First-principles data

SevenNet-0 (machine-learned potential) gives Hf2Zr2SeS3Te4 [Cm] (remark: doubtful: it includes the strain energy of another functional's geometry) a HfZrSe2Te2–HfZrS2Te2 mixing energy (P-3m1 endmembers as reference) of -0.468 meV per atom.